DFT results

rev-vdW-DF2 predicts that Th2AsN2 in P-3m1 has a magnetization M of 0.00 μB/atom.
r2SCAN+rVV10 predicts that cubic CuZr$_{2}$S$_{4}$ in Fd-3m has an ω$_{p}$ (E ∥ a) of 3.29 eV, an ω$_{p}$ (E ∥ b) of 3.29 eV, a c-axis plasma energy ħω_p of 3.29 eV and an intraband plasma frequency maximised over crystal directions of 3.29 eV.
linear response in r2SCAN predicts that V5Ga2C3 in R-3m has a λ of 0.27.
r2SCAN meta-GGA gives orthorhombic Er$_{3}$B$_{5}$O$_{12}$ in Pmna a density of 6.79 g/cm3 and an energy relative to competing phases of 10 meV per atom.
r2SCAN meta-GGA gives hexagonal Ti$_{4}$MoC$_{5}$ in P6$_{3}$/mmc a ΔE$_{f}$ of -0.85 eV/atom.
Monte Carlo on r2SCAN's valleys gives orthorhombic Na$_{3}$AlP$_{2}$ in Ibam (bands: r2scan, direction: fastest, kelvin: 300, field: 100, length: 50) (remark: with couplings borrowed from higher states) a maximum of the electron velocity–field curve of 0.92 10⁷ cm/s, an electric field to reach 90% of the maximum electron drift velocity of 190 kV/cm, a (v$_{peak}$ − v$_{d}$(2E_peak))/v$_{peak}$ for electrons of 18 %, an electron drift velocity v$_{d}$ at E = 100 kV/cm of 0.50 10⁷ cm/s, an average electron energy at 100 kV/cm of 0.056 eV and a mean electron velocity over the first 50 nm of travel (E = 100 kV/cm) of 0.48 10⁷ cm/s.
r2SCAN+rVV10 predicts that tetragonal Ti$_{2}$NbBi in P4/mmm has a magnetization M of 0.00 μB/atom.
r2SCAN+U+rVV10 gives triclinic PbCuAsO$_{4}$ in P-1 a lattice thermal conductivity along the a axis at 300 K from the Boltzmann transport equation with r2SCAN+U of 2.07 W/m·K, a b-axis lattice thermal conductivity κ$_{l}$ at T = 300 K from Boltzmann transport theory at the r²SCAN+U level of 1.72 W/m·K, a r²SCAN+U Boltzmann transport lattice thermal conductivity κ$_{lat}$ along [001] at 300 K of 1.88 W/m·K, a r2SCAN+U BTE 4ph share of heat-carrying phonon scattering at T = 300 K of 12.2 %, a MFP above which phonons contribute half of κ$_{L}$ at 300 K from the Boltzmann transport equation with r²SCAN+U of 21.4 nm and an average κ$_{L}$ at 300 K without isotope scattering (r2SCAN+U, phonon BTE) of 1.84 W/m·K.
HSE06 hybrid DFT gives BiIn3S6 in P21/m a calculated E$_{g}$^dir of 2.38 eV.
r2SCAN meta-GGA gives cubic TiFe$_{7}$ in Im-3m a magnetization M of 1.93 μB/atom.
strained cells' levels (r2SCAN, without spin-orbit coupling) gives monoclinic K$_{2}$MoO$_{4}$ (potassium molybdate(VI)) in C2/m a conduction-band deformation potential of 0.8 eV.
r2SCAN meta-GGA predicts that tetragonal CaMg$_{4}$Ag$_{2}$ in P4$_{2}$/mnm has a modulus of rigidity (G) of 20 GPa and an elastic modulus of 53 GPa.
r2SCAN+U predicts that monoclinic MgFeGe$_{2}$O$_{6}$ in C2/c has a frequency of the lowest-lying optical mode of 110 cm⁻¹.
phonons at Γ and the response to a field (r2SCAN+rVV10) gives monoclinic CuZnGaSe$_{3}$ in Cm (temperature: 600, bands: hse06, carriers: electrons, doping: 19) a total (electronic + ionic) dielectric constant passed to AMSET of 11.0 and an effective polar-optical-phonon (POP) energy of 30 meV.
r2SCAN meta-GGA predicts that rhombohedral Mg$_{2}$GaSbO$_{6}$ in R3 has a density of 5.30 g/cm3, an energy relative to competing phases of -1 meV per atom and a cohesive energy of 4.90 eV/atom.
Boltzmann equation in r2SCAN gives orthorhombic CuGeAsSe in Pca2$_{1}$ (temperature: 300) a directionally averaged lattice thermal conductivity κ$_{L}$ at 300 K from the r2SCAN phonon BTE of 7.03 W/m·K, a lowest directional κ$_{L}$ at 300 K (r2SCAN, phonon BTE) of 6.33 W/m·K, a lattice thermal conductivity anisotropy ratio κ$_{max}$/κ$_{min}$ at 300 K (BTE, r2SCAN) of 1.23, a mean relative phonon linewidth at 300 K (r2SCAN) of 1.6 % and a relative coherence contribution to the lattice thermal conductivity at 300 K (BTE, r2SCAN) of 2.00 %.
r2SCAN, with independent particles gives hexagonal tantalum diboride an extinction coefficient k of the film at 365 nm of 2.21 and a thin-film refractive index (n) at λ = 365 nm of 1.37.
r2SCAN meta-GGA gives orthorhombic YVB$_{4}$ in Pbam a V/N of 10.0 A^3/atom.
r2SCAN meta-GGA predicts that orthorhombic Sc$_{4}$Ni$_{2}$C$_{5}$ in Pmm2 has a V/N of 11.8 A^3/atom.
r2SCAN+rVV10 gives orthorhombic BaPd$_{2}$Bi in Pmmn a modulus of rigidity (G) of 16 GPa and an elastic modulus of 42 GPa.
Boltzmann equation in r2SCAN+U predicts that orthorhombic NiTi$_{2}$O$_{5}$ in Cmcm (temperature: 300, grain: 4) (remark: without scattering by spins) has an average lattice thermal conductivity at 300 K from the Boltzmann transport equation with r2SCAN+U of 8.89 W/m·K, a r2SCAN+U BTE phonon thermal conductivity κ$_{ph}$ in the direction of poorest heat conduction at 300 K of 8.67 W/m·K, a κ$_{L}$,max/κ$_{L}$,min at 300 K from the r²SCAN+U phonon BTE of 1.07 and an average lattice thermal conductivity at 300 K for a grain size of 4 nm (BTE, r2SCAN+U) of 2.26 W/m·K.
r2SCAN+U gives LiFeF3 in Cmc21 a V/N of 11.1 A^3/atom.
r2SCAN meta-GGA gives the tetragonal ordered Sc$_{2}$Mg$_{0.5}$Zn$_{2.5}$(111) surface in P4/mmm a vacuum work function of 3.84 eV.
r2SCAN+rVV10 predicts that orthorhombic ordered Ga$_{0.5}$Al$_{0.5}$N in Pna2$_{1}$ has a modulus of rigidity (G) of 122 GPa and an elastic modulus of 306 GPa.